{"compound": "4H-silicon carbide", "space_group": "P6_3mc, no. 186", "system": "magnesium–oxygen defect pair (MgSi–OC), 4H phase, S = 1/2 center at the C h site and Si k site, net charge +1 e, local symmetry close to C1", "method": "HSE", "total spin-up minus spin-down population of the C atoms [electrons]": 0.91, "total spin-up minus spin-down population of the Mg atoms [electrons]": 0.05, "total spin-up minus spin-down population of the O atoms [electrons]": 0.00, "total spin-up minus spin-down population of the Si atoms [electrons]": 0.03}